DFT results

Task: estimate the r²SCAN result for diffusion of the Ti self-interstitial along the metastable form of the coincidence interface of C54 TiSi2(001) with N-terminated wurtzite AlN(000-1) (interface built from 4 and 9 surface cells respectively, rotated 0.1° relative to each other, AlN strain components 2.5% and 1.9%, shortest cell edge a and longest c) (remark: this method missed its lab check; an idealized interface; the defect's lowest form includes an antisite, and might come apart; not relaxed in its magnetic state; the clean interface may be only metastable).
Answer: segregation energy from the same defect in bulk TiSi2 (negative if bound) -3.89 eV

Task: estimate the PBEsol result for diffusion of the Si vacancy along the (113) twin boundary in C54 TiSi2 (conventional cell with a the shortest and c the longest edge) (remark: not checked against measurements).
Answer: segregation energy from the same defect in bulk TiSi2 (negative if bound) -1.90 eV